When La2NiPt4As3 [P-4m2] is calculated with r²SCAN, the density of states at the Fermi level with spin-orbit coupling is 0.61 per eV per atom.
When Nb2CoIr5 [Amm2] is calculated with r²SCAN, the density of states at the Fermi level with spin-orbit coupling is 0.39 per eV per atom and the cohesive energy with SOC is 6.74 eV per atom.
We ran r²SCAN on Zr3NiPt2Al3 [P-62m] and found that its density of states at the Fermi level with spin-orbit coupling is 0.25 per eV per atom and its cohesive energy with SOC is 5.70 eV per atom.
We ran r²SCAN+rVV10 on In4GaBi2 [Cmmm] and found that its density of states at the Fermi level with spin-orbit coupling is 0.45 per eV per atom.
When BaCu4Te3 [Cmcm] is calculated with r²SCAN, the density of states at the Fermi level with spin-orbit coupling is 0.005 per eV per atom.
When BaRhPdSn2 [P4/nmm] is calculated with r²SCAN, the density of states at the Fermi level with spin-orbit coupling is 0.45 per eV per atom.
We ran r²SCAN on La2Ni4IrSb3 [P-4m2] and found that its density of states at the Fermi level with spin-orbit coupling is 0.80 per eV per atom.
We ran r²SCAN on MgHfRh2 [Fm-3m] and found that its density of states at the Fermi level with spin-orbit coupling is 0.19 per eV per atom and its cohesive energy with SOC is 5.47 eV per atom.
We ran r²SCAN on CoRh2Te2 [Ibam] and found that its density of states at the Fermi level with spin-orbit coupling is 0.61 per eV per atom.
We ran r²SCAN on Mg2PdPt [Fm-3m] and found that its density of states at the Fermi level with spin-orbit coupling is 0.33 per eV per atom.
We ran r²SCAN on MgPtZn [P-6m2] and found that its density of states at the Fermi level with spin-orbit coupling is 0.27 per eV per atom and its cohesive energy with SOC is 3.38 eV per atom.
When Ta3Nb3Pt2 [R32] is calculated with r²SCAN, the density of states at the Fermi level with spin-orbit coupling is 0.98 per eV per atom and the cohesive energy with SOC is 6.96 eV per atom.
When Pt3In2Sb [Cmcm] is calculated with r²SCAN, the density of states at the Fermi level with spin-orbit coupling is 0.39 per eV per atom.
We ran r²SCAN on Ce6Ru2Hg [C2/m] and found that its density of states at the Fermi level with spin-orbit coupling is 1.64 per eV per atom.
We ran r²SCAN+rVV10 on HgSe [Pmmn] and found that its density of states at the Fermi level with spin-orbit coupling is 0.002 per eV per atom.
We ran r²SCAN on Cs5Au2 [C2/c] and found that its density of states at the Fermi level with spin-orbit coupling is 0.67 per eV per atom.
We ran r²SCAN on La4PtIn12 [Im-3m] and found that its density of states at the Fermi level with spin-orbit coupling is 0.23 per eV per atom.
We ran r²SCAN+U on Cr2SnPoO8 [Cmmm] and found that its density of states at the Fermi level with spin-orbit coupling is 0.26 per eV per atom.
We ran r²SCAN on CaNi4Sn12 [Im-3] and found that its density of states at the Fermi level with spin-orbit coupling is 0.43 per eV per atom.
When NbVGe2Sb2 [P4mm] is calculated with r²SCAN, the density of states at the Fermi level with spin-orbit coupling is 0.25 per eV per atom.
We ran r²SCAN on Mg14ZnSb [P-6m2] and found that its density of states at the Fermi level with spin-orbit coupling is 0.34 per eV per atom.
We ran r²SCAN on ZrTa3Si2 [Fmm2] and found that its density of states at the Fermi level with spin-orbit coupling is 0.57 per eV per atom and its cohesive energy with SOC is 6.88 eV per atom.
We ran r²SCAN on Au5In2 [C2/c] and found that its density of states at the Fermi level with spin-orbit coupling is 0.28 per eV per atom.
We ran r²SCAN on Th4Pt3Au [Imm2] and found that its density of states at the Fermi level with spin-orbit coupling is 0.63 per eV per atom.
We ran r²SCAN+rVV10 on Tl3YSn2Se6 [C2/m] and found that its density of states at the Fermi level with spin-orbit coupling is 0.49 per eV per atom.
We ran r²SCAN on Ca2LaAu [Pnma] and found that its density of states at the Fermi level with spin-orbit coupling is 0.88 per eV per atom.
When MnAu3Zn [P21/m] is calculated with r²SCAN, the density of states at the Fermi level with spin-orbit coupling is 0.27 per eV per atom.
When CuAu2Sn4 [C2/m] is calculated with r²SCAN, the density of states at the Fermi level with spin-orbit coupling is 0.37 per eV per atom.
When RhPt3Ge4 [Pm] is calculated with r²SCAN, the density of states at the Fermi level with spin-orbit coupling is 0.28 per eV per atom.
We ran r²SCAN+U+rVV10 on MnIrBr6 [P-31m] and found that its density of states at the Fermi level with spin-orbit coupling is 0.31 per eV per atom.
When Ag6Cu6Sb4TeSe12 [I-43m] is calculated with r²SCAN+rVV10, the density of states at the Fermi level with spin-orbit coupling is 0.74 per eV per atom.
We ran r²SCAN+rVV10 on Ba5S4I [C2/m] and found that its density of states at the Fermi level with spin-orbit coupling is 0.26 per eV per atom.